DFT results

crystal & system & theory & result \\
\hline
Hg–Hg pair (neutral atoms, isolated) & minimum-energy electronic state among those found & scalar-relativistic r2SCAN & gap from the lowest to the next electron configuration found with the atoms 1.5 Å apart 0.49 eV; gap from the lowest to the next electron configuration found with the atoms 1.6 Å apart 0.26 eV \\
an isolated pair of neutral Br and Ta atoms & lowest electronic state found & scalar-relativistic r2SCAN & gap from the lowest to the next electron configuration found with the atoms 2.2 Å apart 0.23 eV \\
pair of neutral Li and Zn atoms in vacuum & minimum-energy electronic state among those found & scalar-relativistic r2SCAN & gap from the lowest to the next electron configuration found with the atoms 0.45 Å apart 0.31 eV; gap from the lowest to the next electron configuration found with the atoms 0.5 Å apart 0.21 eV; gap from the lowest to the next electron configuration found with the atoms 0.6 Å apart 0.09 eV; gap from the lowest to the next electron configuration found with the atoms 0.7 Å apart 0.51 eV; gap from the lowest to the next electron configuration found with the atoms 0.8 Å apart 0.94 eV; gap from the lowest to the next electron configuration found with the atoms 1.2 Å apart 0.93 eV \\
pair of neutral Ne and Hf atoms in vacuum & minimum-energy electronic state among those found & scalar-relativistic r2SCAN & gap from the lowest to the next electron configuration found with the atoms 0.25 Å apart 0.81 eV; gap from the lowest to the next electron configuration found with the atoms 0.7 Å apart 0.29 eV; gap from the lowest to the next electron configuration found with the atoms 0.8 Å apart 0.24 eV; gap from the lowest to the next electron configuration found with the atoms 0.9 Å apart 0.73 eV; gap from the lowest to the next electron configuration found with the atoms 1 Å apart 0.72 eV; gap from the lowest to the next electron configuration found with the atoms 1.1 Å apart 0.72 eV \\
pair of neutral Sn and Ta atoms in vacuum & minimum-energy electronic state among those found & scalar-relativistic r2SCAN & gap from the lowest to the next electron configuration found with the atoms 1.1 Å apart 0.29 eV; gap from the lowest to the next electron configuration found with the atoms 1.2 Å apart 0.26 eV; gap from the lowest to the next electron configuration found with the atoms 1.5 Å apart 0.27 eV; gap from the lowest to the next electron configuration found with the atoms 1.6 Å apart 0.08 eV; gap from the lowest to the next electron configuration found with the atoms 1.8 Å apart 0.12 eV; gap from the lowest to the next electron configuration found with the atoms 2 Å apart 0.07 eV \\
pair of neutral Mo and Tc atoms in vacuum & minimum-energy electronic state among those found & scalar-relativistic r2SCAN & gap from the lowest to the next electron configuration found with the atoms 1.4 Å apart 0.07 eV; gap from the lowest to the next electron configuration found with the atoms 1.5 Å apart 0.02 eV; gap from the lowest to the next electron configuration found with the atoms 1.8 Å apart 0.04 eV; gap from the lowest to the next electron configuration found with the atoms 2 Å apart 0.66 eV \\
pair of neutral S and Tl atoms in vacuum & minimum-energy electronic state among those found & scalar-relativistic r2SCAN & gap from the lowest to the next electron configuration found with the atoms 0.3 Å apart 0.01 eV; gap from the lowest to the next electron configuration found with the atoms 0.35 Å apart 0.43 eV; gap from the lowest to the next electron configuration found with the atoms 0.4 Å apart 0.48 eV; gap from the lowest to the next electron configuration found with the atoms 0.45 Å apart 0.09 eV; gap from the lowest to the next electron configuration found with the atoms 0.5 Å apart 0.52 eV; gap from the lowest to the next electron configuration found with the atoms 0.6 Å apart 0.46 eV \\
pair of neutral In and Bi atoms in vacuum & minimum-energy electronic state among those found & scalar-relativistic r2SCAN & gap from the lowest to the next electron configuration found with the atoms 0.4 Å apart 0.08 eV; gap from the lowest to the next electron configuration found with the atoms 0.45 Å apart 0.09 eV; gap from the lowest to the next electron configuration found with the atoms 0.5 Å apart 0.55 eV; gap from the lowest to the next electron configuration found with the atoms 0.7 Å apart 0.38 eV; gap from the lowest to the next electron configuration found with the atoms 0.8 Å apart 0.30 eV; gap from the lowest to the next electron configuration found with the atoms 0.9 Å apart 0.56 eV \\
pair of neutral Ag and Os atoms in vacuum & minimum-energy electronic state among those found & scalar-relativistic r2SCAN & gap from the lowest to the next electron configuration found with the atoms 0.45 Å apart 0.17 eV; gap from the lowest to the next electron configuration found with the atoms 0.5 Å apart 0.50 eV; gap from the lowest to the next electron configuration found with the atoms 0.6 Å apart 0.53 eV; gap from the lowest to the next electron configuration found with the atoms 0.7 Å apart 0.11 eV; gap from the lowest to the next electron configuration found with the atoms 0.8 Å apart 0.51 eV; gap from the lowest to the next electron configuration found with the atoms 0.9 Å apart 0.87 eV \\
pair of neutral K and Sn atoms in vacuum & minimum-energy electronic state among those found & scalar-relativistic r2SCAN & gap from the lowest to the next electron configuration found with the atoms 0.4 Å apart 0.25 eV; gap from the lowest to the next electron configuration found with the atoms 0.45 Å apart 0.45 eV; gap from the lowest to the next electron configuration found with the atoms 0.5 Å apart 0.28 eV; gap from the lowest to the next electron configuration found with the atoms 0.7 Å apart 0.99 eV; gap from the lowest to the next electron configuration found with the atoms 0.9 Å apart 0.15 eV; gap from the lowest to the next electron configuration found with the atoms 1 Å apart 0.46 eV \\
an isolated pair of neutral He and Mg atoms & lowest electronic state found & scalar-relativistic r2SCAN & gap from the lowest to the next electron configuration found with the atoms 0.05 Å apart 0.56 eV; gap from the lowest to the next electron configuration found with the atoms 0.07 Å apart 0.73 eV; gap from the lowest to the next electron configuration found with the atoms 0.1 Å apart 0.42 eV; gap from the lowest to the next electron configuration found with the atoms 0.125 Å apart 0.34 eV; gap from the lowest to the next electron configuration found with the atoms 0.15 Å apart 0.35 eV; gap from the lowest to the next electron configuration found with the atoms 0.2 Å apart 0.47 eV \\
an isolated pair of neutral Li and Co atoms & lowest electronic state found & scalar-relativistic r2SCAN & gap from the lowest to the next electron configuration found with the atoms 1.6 Å apart 0.39 eV; gap from the lowest to the next electron configuration found with the atoms 1.8 Å apart 0.21 eV; gap from the lowest to the next electron configuration found with the atoms 2 Å apart 0.12 eV \\
an isolated pair of neutral Sc and Pb atoms & lowest electronic state found & scalar-relativistic r2SCAN & gap from the lowest to the next electron configuration found with the atoms 0.8 Å apart 0.23 eV; gap from the lowest to the next electron configuration found with the atoms 0.9 Å apart 0.96 eV; gap from the lowest to the next electron configuration found with the atoms 1 Å apart 0.66 eV; gap from the lowest to the next electron configuration found with the atoms 1.1 Å apart 0.32 eV; gap from the lowest to the next electron configuration found with the atoms 1.2 Å apart 0.10 eV; gap from the lowest to the next electron configuration found with the atoms 1.3 Å apart 0.39 eV \\
pair of neutral Be and Ca atoms in vacuum & minimum-energy electronic state among those found & scalar-relativistic r2SCAN & gap from the lowest to the next electron configuration found with the atoms 0.125 Å apart 0.32 eV; gap from the lowest to the next electron configuration found with the atoms 0.15 Å apart 0.63 eV; gap from the lowest to the next electron configuration found with the atoms 0.25 Å apart 0.59 eV; gap from the lowest to the next electron configuration found with the atoms 0.3 Å apart 0.09 eV; gap from the lowest to the next electron configuration found with the atoms 0.35 Å apart 0.11 eV; gap from the lowest to the next electron configuration found with the atoms 0.4 Å apart 0.01 eV \\
pair of neutral As and Kr atoms in vacuum & minimum-energy electronic state among those found & scalar-relativistic r2SCAN & gap from the lowest to the next electron configuration found with the atoms 2.4 Å apart 0.01 eV; gap from the lowest to the next electron configuration found with the atoms 2.6 Å apart 0.62 eV \\
an isolated pair of neutral K and Sr atoms & lowest electronic state found & scalar-relativistic r2SCAN & gap from the lowest to the next electron configuration found with the atoms 1.5 Å apart 0.09 eV; gap from the lowest to the next electron configuration found with the atoms 1.6 Å apart 0.01 eV; gap from the lowest to the next electron configuration found with the atoms 1.8 Å apart 0.10 eV; gap from the lowest to the next electron configuration found with the atoms 2 Å apart 0.20 eV; gap from the lowest to the next electron configuration found with the atoms 2.2 Å apart 0.33 eV; gap from the lowest to the next electron configuration found with the atoms 2.4 Å apart 0.38 eV \\
pair of neutral B and Re atoms in vacuum & minimum-energy electronic state among those found & scalar-relativistic r2SCAN & gap from the lowest to the next electron configuration found with the atoms 0.7 Å apart 0.51 eV; gap from the lowest to the next electron configuration found with the atoms 0.8 Å apart 0.06 eV; gap from the lowest to the next electron configuration found with the atoms 0.9 Å apart 0.56 eV; gap from the lowest to the next electron configuration found with the atoms 1 Å apart 0.12 eV; gap from the lowest to the next electron configuration found with the atoms 1.1 Å apart 0.58 eV; gap from the lowest to the next electron configuration found with the atoms 1.3 Å apart 0.89 eV \\
pair of neutral Li and Ag atoms in vacuum & minimum-energy electronic state among those found & scalar-relativistic r2SCAN & gap from the lowest to the next electron configuration found with the atoms 0.35 Å apart 0.67 eV; gap from the lowest to the next electron configuration found with the atoms 0.4 Å apart 0.66 eV; gap from the lowest to the next electron configuration found with the atoms 0.45 Å apart 0.61 eV; gap from the lowest to the next electron configuration found with the atoms 0.5 Å apart 0.55 eV; gap from the lowest to the next electron configuration found with the atoms 0.6 Å apart 0.45 eV; gap from the lowest to the next electron configuration found with the atoms 0.7 Å apart 0.40 eV \\
an isolated pair of neutral B and Au atoms & lowest electronic state found & scalar-relativistic r2SCAN & gap from the lowest to the next electron configuration found with the atoms 0.6 Å apart 0.98 eV; gap from the lowest to the next electron configuration found with the atoms 0.7 Å apart 0.63 eV \\
an isolated pair of neutral W and Re atoms & lowest electronic state found & scalar-relativistic r2SCAN & gap from the lowest to the next electron configuration found with the atoms 1 Å apart 0.32 eV; gap from the lowest to the next electron configuration found with the atoms 1.1 Å apart 0.22 eV; gap from the lowest to the next electron configuration found with the atoms 1.2 Å apart 0.04 eV; gap from the lowest to the next electron configuration found with the atoms 1.3 Å apart 0.37 eV; gap from the lowest to the next electron configuration found with the atoms 1.4 Å apart 0.67 eV; gap from the lowest to the next electron configuration found with the atoms 1.5 Å apart 0.97 eV \\
pair of neutral Mo and Hg atoms in vacuum & minimum-energy electronic state among those found & scalar-relativistic r2SCAN & gap from the lowest to the next electron configuration found with the atoms 1.5 Å apart 0.29 eV; gap from the lowest to the next electron configuration found with the atoms 1.6 Å apart 0.23 eV; gap from the lowest to the next electron configuration found with the atoms 1.8 Å apart 0.03 eV; gap from the lowest to the next electron configuration found with the atoms 2 Å apart 0.59 eV \\
an isolated pair of neutral Kr and Pb atoms & lowest electronic state found & scalar-relativistic r2SCAN & gap from the lowest to the next electron configuration found with the atoms 0.35 Å apart 0.73 eV; gap from the lowest to the next electron configuration found with the atoms 0.4 Å apart 0.50 eV; gap from the lowest to the next electron configuration found with the atoms 0.45 Å apart 0.31 eV; gap from the lowest to the next electron configuration found with the atoms 0.5 Å apart 0.17 eV; gap from the lowest to the next electron configuration found with the atoms 0.6 Å apart 0.54 eV; gap from the lowest to the next electron configuration found with the atoms 0.7 Å apart 0.86 eV \\
pair of neutral Cl and Ba atoms in vacuum & minimum-energy electronic state among those found & scalar-relativistic r2SCAN & gap from the lowest to the next electron configuration found with the atoms 1.3 Å apart 0.02 eV; gap from the lowest to the next electron configuration found with the atoms 1.4 Å apart 0.27 eV; gap from the lowest to the next electron configuration found with the atoms 1.5 Å apart 0.40 eV \\
an isolated pair of neutral Ni and Te atoms & lowest electronic state found & scalar-relativistic r2SCAN & gap from the lowest to the next electron configuration found with the atoms 1.4 Å apart 1 eV; gap from the lowest to the next electron configuration found with the atoms 1.5 Å apart 1 eV; gap from the lowest to the next electron configuration found with the atoms 1.8 Å apart 0.91 eV; gap from the lowest to the next electron configuration found with the atoms 2 Å apart 0.56 eV; gap from the lowest to the next electron configuration found with the atoms 2.2 Å apart 0.32 eV \\
pair of neutral C and Ne atoms in vacuum & minimum-energy electronic state among those found & scalar-relativistic r2SCAN & gap from the lowest to the next electron configuration found with the atoms 0.25 Å apart 0.96 eV; gap from the lowest to the next electron configuration found with the atoms 0.3 Å apart 0.51 eV; gap from the lowest to the next electron configuration found with the atoms 0.35 Å apart 0.64 eV; gap from the lowest to the next electron configuration found with the atoms 0.4 Å apart 0.70 eV; gap from the lowest to the next electron configuration found with the atoms 0.45 Å apart 0.82 eV; gap from the lowest to the next electron configuration found with the atoms 0.5 Å apart 0.64 eV \\
an isolated pair of neutral Rb and Mo atoms & lowest electronic state found & scalar-relativistic r2SCAN & gap from the lowest to the next electron configuration found with the atoms 0.5 Å apart 0.46 eV; gap from the lowest to the next electron configuration found with the atoms 0.7 Å apart 0.62 eV; gap from the lowest to the next electron configuration found with the atoms 0.8 Å apart 0.15 eV; gap from the lowest to the next electron configuration found with the atoms 0.9 Å apart 0.07 eV; gap from the lowest to the next electron configuration found with the atoms 1 Å apart 0.29 eV; gap from the lowest to the next electron configuration found with the atoms 1.1 Å apart 0.26 eV \\
an isolated pair of neutral Mn and Ru atoms & lowest electronic state found & scalar-relativistic r2SCAN & gap from the lowest to the next electron configuration found with the atoms 0.45 Å apart 0.48 eV; gap from the lowest to the next electron configuration found with the atoms 0.5 Å apart 0.41 eV; gap from the lowest to the next electron configuration found with the atoms 0.6 Å apart 0.25 eV; gap from the lowest to the next electron configuration found with the atoms 0.7 Å apart 0.09 eV; gap from the lowest to the next electron configuration found with the atoms 0.8 Å apart 0.29 eV; gap from the lowest to the next electron configuration found with the atoms 0.9 Å apart 0.09 eV \\
pair of neutral Mn and Pb atoms in vacuum & minimum-energy electronic state among those found & scalar-relativistic r2SCAN & gap from the lowest to the next electron configuration found with the atoms 1.2 Å apart 0.28 eV; gap from the lowest to the next electron configuration found with the atoms 1.3 Å apart 0.02 eV; gap from the lowest to the next electron configuration found with the atoms 1.4 Å apart 0.26 eV; gap from the lowest to the next electron configuration found with the atoms 1.5 Å apart 0.01 eV; gap from the lowest to the next electron configuration found with the atoms 1.6 Å apart 0.06 eV; gap from the lowest to the next electron configuration found with the atoms 1.8 Å apart 0.36 eV \\
pair of neutral Nb and Re atoms in vacuum & minimum-energy electronic state among those found & scalar-relativistic r2SCAN & gap from the lowest to the next electron configuration found with the atoms 0.9 Å apart 0.50 eV; gap from the lowest to the next electron configuration found with the atoms 1 Å apart 0.62 eV; gap from the lowest to the next electron configuration found with the atoms 1.1 Å apart 0.62 eV; gap from the lowest to the next electron configuration found with the atoms 1.2 Å apart 0.59 eV; gap from the lowest to the next electron configuration found with the atoms 1.3 Å apart 0.59 eV; gap from the lowest to the next electron configuration found with the atoms 1.4 Å apart 0.65 eV \\
pair of neutral Mn and Sr atoms in vacuum & minimum-energy electronic state among those found & scalar-relativistic r2SCAN & gap from the lowest to the next electron configuration found with the atoms 0.3 Å apart 0.57 eV; gap from the lowest to the next electron configuration found with the atoms 0.35 Å apart 0.07 eV; gap from the lowest to the next electron configuration found with the atoms 0.5 Å apart 0.97 eV; gap from the lowest to the next electron configuration found with the atoms 1 Å apart 0.38 eV; gap from the lowest to the next electron configuration found with the atoms 1.1 Å apart 0.43 eV; gap from the lowest to the next electron configuration found with the atoms 1.2 Å apart 0.91 eV \\
pair of neutral Cl and Ar atoms in vacuum & minimum-energy electronic state among those found & scalar-relativistic r2SCAN & gap from the lowest to the next electron configuration found with the atoms 1.2 Å apart 0.99 eV; gap from the lowest to the next electron configuration found with the atoms 2.6 Å apart 0.61 eV; gap from the lowest to the next electron configuration found with the atoms 2.8 Å apart 0.35 eV; gap from the lowest to the next electron configuration found with the atoms 3 Å apart 0.19 eV \\
an isolated pair of neutral Ne and Ca atoms & lowest electronic state found & scalar-relativistic r2SCAN & gap from the lowest to the next electron configuration found with the atoms 1 Å apart 0.74 eV; gap from the lowest to the next electron configuration found with the atoms 1.1 Å apart 0.98 eV \\